DFT results

At the r²SCAN level, Sr6ScRu2O12 (C2/m) shows an average net Bader charge per Sr atom of 1.60 e, an average net Bader charge per Sc atom of 2.04 e, an average net Bader charge per Ru atom of 1.97 e and an average net Bader charge per O atom of -1.30 e.
According to r2SCAN+rVV10, Cs₃Sn₄Br₁₂ (Im-3m) has a plasma energy of 2.21 eV, a Fermi velocity v_F (rms) of 7.78 ×10⁵ m/s and a ρ_0λ product of 79.3 ×10⁻¹⁶ Ω m².
At the r²SCAN level, Ca₂MgPt₄Ge₃ (P-4m2) shows a mean Ca Bader volume of 13.5 Å3, a mean Mg Bader volume of 5.8 Å3, a mean Pt Bader volume of 26.1 Å3 and a mean Ge Bader volume of 17.2 Å3.
According to r²SCAN, Ni2CuAl3 (P4/mmm) has a CIELAB lightness of 80, a CIELAB a* of -10, a CIELAB yellow-blue coordinate b* of 5 and a C* value in CIELAB color space of 11.